First-principles data

Within r²SCAN+rVV10, MgHgSeS (space group R3m, No. 160) is found to have a B$_{0}$ of 55 GPa.

Within r2SCAN, Ni$_{7}$B$_{3}$ (space group P6$_{3}$mc, No. 186) is found to have a B$_{0}$ of 244 GPa.

NbMnRuSi (space group F$\bar{4}$3m, No. 216) was studied in r2SCAN, where its B$_{0}$ equals 263 GPa.

silver subfluoride (Ag$_{2}$F) (space group P$\bar{3}$m1, No. 164) was studied in r2SCAN, where its B$_{0}$ equals 96 GPa.

La$_{8}$AuIn$_{2}$ (space group C2/m, No. 12) was studied in r2SCAN, where its B$_{0}$ equals 39 GPa.

Within r²SCAN+rVV10, K$_{2}$AuAsS$_{4}$ (space group P2$_{1}$/m, No. 11) is found to have a B$_{0}$ of 21 GPa.

Within r2SCAN, TbAl2 (space group Fd-3m) is found to have a B$_{0}$ of 86 GPa.

Within r²SCAN+U, La2NiO4 (space group P42/ncm) is found to have a B$_{0}$ of 137 GPa.

Within r2SCAN, Mg$_{2}$PdGa (space group P6$_{3}$/mmc, No. 194) is found to have a B$_{0}$ of 80 GPa.

Within r2SCAN, Ca$_{2}$La$_{2}$In$_{2}$N (space group I4$_{1}$/amd, No. 141) is found to have a B$_{0}$ of 54 GPa.

Within r²SCAN+U, Ba$_{2}$MnCrO$_{6}$ (space group C2/m, No. 12) is found to have a B$_{0}$ of 89 GPa.

Within r²SCAN+U, CaLa3Co2O8 (space group Cm) is found to have a B$_{0}$ of 140 GPa.

Within r2SCAN, Ca$_{8}$NiN$_{2}$ (space group C2/m, No. 12) is found to have a B$_{0}$ of 34 GPa.

Within r²SCAN+U, MgMn$_{4}$O$_{8}$ (space group P$\bar{1}$, No. 2) is found to have a B$_{0}$ of 108 GPa.

Within r2SCAN, CaNiCuGa (space group R3m, No. 160) is found to have a B$_{0}$ of 70 GPa.

Ti$_{2}$Mo$_{2}$Ni (space group I4/mmm, No. 139) was studied in r2SCAN, where its B$_{0}$ equals 195 GPa.

BaRh$_{2}$In$_{9}$ (space group P6/mmm, No. 191) was studied in r2SCAN, where its B$_{0}$ equals 64 GPa.

luzonite (Cu$_{3}$AsS$_{4}$) was studied in r2SCAN, where its B$_{0}$ equals 82 GPa.

Sr$_{2}$PdCuAl$_{4}$ (space group Amm2, No. 38) was studied in r2SCAN, where its B$_{0}$ equals 55 GPa.

perovskite MnVO$_{3}$ (space group Pnma, No. 62) was studied in r²SCAN+U, where its B$_{0}$ equals 198 GPa.

Ti2AuAl2 (space group P4/mbm) was studied in r2SCAN, where its B$_{0}$ equals 127 GPa.

ordered TiGe$_{0.125}$Si$_{0.875}$ (space group P$\bar{1}$, No. 2) was studied in r2SCAN, where its B$_{0}$ equals 152 GPa.

CrAu$_{3}$ (space group Pm$\bar{3}$m, No. 221) was studied in r2SCAN, where its B$_{0}$ equals 138 GPa.

Within r²SCAN+rVV10, Sr$_{2}$SbCl (space group I4$_{1}$/amd, No. 141) is found to have a B$_{0}$ of 30 GPa.

Within r2SCAN, Sc$_{4}$NiPt$_{3}$ (space group Pmmm, No. 47) is found to have a B$_{0}$ of 141 GPa.

Within r2SCAN, Zr$_{2}$FePdSb$_{2}$ (space group I$\bar{4}$2d, No. 122) is found to have a B$_{0}$ of 138 GPa.

NbWS4 (space group Pm) was studied in r²SCAN+rVV10, where its B$_{0}$ equals 57 GPa.

ScTi3 (space group Cmcm) was studied in r2SCAN, where its B$_{0}$ equals 97 GPa.

Within r2SCAN, Ba2MgZn3Sn4 (space group P-4m2) is found to have a B$_{0}$ of 48 GPa.

V2O5 (space group C2/m) was studied in r2SCAN, where its B$_{0}$ equals 64 GPa. In experiments on V2O5 (Pmmn), the bulk modulus is 50 GPa.

TiMnPt$_{2}$ (space group P4/mmm, No. 123) was studied in r2SCAN, where its B$_{0}$ equals 194 GPa.

Within r2SCAN, MoGaAl (space group P1) is found to have a B$_{0}$ of 155 GPa.